MgTi₂O₅ in P2₁ was studied in DFT-r2SCAN, where its bulk modulus divided by modulus of rigidity equals 2.21, its longitudinal sound velocity equals 8.72 km s⁻¹, its shear sound velocity equals 4.63 km s⁻¹, its average acoustic velocity equals 5.18 km s⁻¹, its Debye temperature (Θ_D) equals 686 K and its glass limit of κ_lat equals 2.0 W/m·K. Within DFT-r2SCAN, SrCoIrB₂ in I4̄m2 is found to have a volume-specific absorption cross-section σ_abs/V of a small sphere in H₂O (400–700 nm) of 16 μm²/μm³ and a volume-specific absorption cross-section σ_abs/V of a small sphere in H₂O (700–1350 nm) of 8.2 μm²/μm³. Within DFT-r2SCAN, Li2ZrF6 in P-31m is found to have a K_0 of 66 GPa. Within DFT-r2SCAN, LaCoSb₂ in P4/nmm is found to have a size of the spin moment per cobalt atom with spin-orbit interaction included of 1.46 μ_B.